DFT results

[r2SCAN meta-GGA] BaPt3Ge2 in P6/mmm: modulus of rigidity = 26 GPa, Young's modulus = 72 GPa
[r²SCAN+U+rVV10] potassium cobalt oxide KCoO2 in P21/c: computed electronic band gap = 1.72 eV
[r2SCAN meta-GGA] LiSi3B6 in Cmce: computed electronic band gap = 1.92 eV
[r2SCAN meta-GGA] Be2GeO4 in Pc: r2SCAN full-QHA average linear CTE at 300 K = 4.1 ppm/°C, fraction of the positive contribution to thermal expansion canceled by modes with negative Grüneisen parameters at 300 K (r2SCAN) = 0.00 %